| Formula | Symmetry | System | Functional | Result |
|---|---|---|---|---|
| L11 NiCu | - | - | MACE-MPA-0 (machine-learned potential) | lowest optical phonon at the zone centre (negative if imaginary) 120.6 cm⁻¹ |
| Li3AuBr4 | I4/mmm | - | PET-MAD-S 1.6 (machine-learned potential) | volume 22 Å³ per atom |
| CuFe | P6̄m2 | ε_biax = -3% in the (101̄0) plane | MACE-MPA-0 (machine-learned potential) | energy relative to the unstrained cell 14.19 meV/atom; mean in-plane stress, positive in tension -6.801 GPa |
| InGaAlN₃ | P3m1 | - | PBE | elastic constant C33 339.9 GPa; elastic constant C44 66.37 GPa; Poisson's ratio (Hill average) 0.278; Vickers hardness (empirical estimate) 12.23 GPa; longitudinal speed of sound in a polycrystal 6.916 km/s; transverse speed of sound in a polycrystal 3.836 km/s |
| Mg2Cd4S3Se3 | P3m1 | - | PET-MAD-S 1.6 (machine-learned potential) | volume 26 Å³ per atom |
| BaCa2S3 | P-3m1 | on the lattice of BaSr2S3 | PBEsol | mean distance to the nearest neighbour 3.012 Å; mean distance from the Ca site to its 6 nearest neighbours 2.978 Å |
| TiNbBr₆ | Fm3̄m | external pressure of 1 GPa | PBEsol | density of states within about 0.2 eV of the Fermi level 0.700 states/eV per atom; spin polarisation near the Fermi level 1.95 %; largest spin moment on one atom 0.401 μB |
| Sr₂RuTaO₆ | P4/mmm | +1.6% (001) biaxial strain, out-of-plane dimension fixed | SCAN | theoretical band gap 0.0 eV |